compound; space group; system; theory; density of states within about 0.4 eV of the Fermi level [states/eV per atom]
Al6Cu2CoRh; P3m1, #156; Hg replacing Al (next to 6 Al, 1 Co, 1 Cu and 3 Rh), site fraction 1/18; optPBE-vdW; 0.382